Crystal, Symmetry, Functional, Formation energy per atom [eV atom⁻¹], experiment
lanthanum bismuth oxide La7BiO12, "R-3, No. 148", r2SCAN+rVV10, -3.4, -
potassium tungsten oxide KW2O5, "Pnma, No. 62", r2SCAN meta-GGA, -2.0, -
magnesium manganese oxide Mg2Mn3O8, "R-3m, No. 166", r2SCAN+U, -2.1, -
As32BiCd15Ge15Li, "P-4, No. 81", HSEsol, -0.1, -
intermetallic ZrNb6Al5, "P6/mmm, No. 191", r2SCAN meta-GGA, -0.2, -
cesium magnesium telluride Cs2Mg19Te20, "P-4m2, No. 115", r2SCAN+rVV10, -1.0, -
Ag3Cd2ScSn12Te18, "P2/m, No. 10", r2SCAN meta-GGA, -0.3, -
GdTiO3, Pnma, r2SCAN meta-GGA, -3.5, -
magnesium fluoride MgF2, "P-3m1, No. 164", HSE06 hybrid DFT, -3.6, MgF2 (P42/mnm): formation enthalpy = -1113 kJ/mol (298 K)
radium cadmium oxide Ra2CdO3, "Pnma, No. 62", r2SCAN+rVV10, -2.2, -
CaY14HfON15, P4/mmm, r2SCAN+rVV10, -2.1, -
Cd3ZnTe4, I-42m, r2SCAN+rVV10, -0.5, -
BaIn2Se2Te2, "Pnma, No. 62", r2SCAN+rVV10, -1.0, -
ILa3O4, "P4/mmm, No. 123", r2SCAN meta-GGA, -3.5, -
Ti7Ta2O7N2, Amm2, r2SCAN meta-GGA, -2.5, -
CuGa2O6P, "C2/c, No. 15", HSE06 hybrid DFT, -1.9, -
AlGaGdLuO6, "P2_1, No. 4", HSE06 hybrid DFT, -3.1, -
BrCu2HIrLa4Si3, "R3m, No. 160", r2SCAN meta-GGA, -0.9, -
As3Ga2InTeZn, "Pmn2_1, No. 31", r2SCAN+rVV10, -0.4, -
intermetallic VGaAl2, "I-4m2, No. 119", r2SCAN+rVV10, -0.3, -
intermetallic Sc5In7Sn8, "P4/m, No. 83", r2SCAN meta-GGA, -0.3, -
scandium niobium germanide ScNbGe, "P4/nmm, No. 129", r2SCAN meta-GGA, -0.7, -
Sc37Si30S7, Cmm2, r2SCAN meta-GGA, -1.1, -
Al5C4N5Si4, "P3m1, No. 156", r2SCAN+rVV10, -1.0, -